Simulation summary

| Crystal | Symmetry | Functional | Wavenumber of the lowest-lying optical phonon at the Brillouin zone centre (negative if imaginary) [1/cm] |
|---|---|---|---|
| HfNbTiO6 | Imm2 | MACE-MPA-0 (machine-learned potential) | -104.0 |